Computed values

[PBEsol] TaN in P-62m, ε phase, uniaxial tension along [0001], other stresses relaxed (remark: not checked against measurements; in r2SCAN an instability sets in before the peak): engineering tensile strain at the peak stress = 32.5 %
[PBEsol] Ru in P63/mmc, under uniaxial tension along [2-1-13], all other stress components relaxed (remark: not checked against measurements; in r2SCAN an instability sets in before the peak): engineering tensile strain at the peak stress = 11.3 %
[RPBE] GeTe in R3m, polar rhombohedral structure, in tension along [2-1-10], other stresses relaxed (remark: not checked against measurements; in r2SCAN an instability sets in before the peak): engineering tensile strain at the peak stress = 20 %
[PBEsol] SnO2 in P42/mnm, rutile structure, uniaxial tensile stress along [001] (remark: not checked against measurements; in r2SCAN an instability sets in before the peak): engineering tensile strain at the peak stress = 30 %
[r2SCAN] SiO2 in P42/mnm, rutile structure, uniaxial tensile stress along [110] (remark: not checked against measurements; in r2SCAN an instability sets in before the peak): engineering tensile strain at the peak stress = 15 %
[r2SCAN] ZrAl3 in I4/mmm, D0₂₃ type, tensile loading in the [001] direction under uniaxial stress (remark: not checked against measurements; in r2SCAN an instability sets in before the peak): engineering tensile strain at the peak stress = 17.5 %
[RPBE] Ni3Si in Pm-3m, L12 structure, in tension along [100], other stresses relaxed (remark: not checked against measurements; in r2SCAN an instability sets in before the peak): engineering tensile strain at the peak stress = 30 %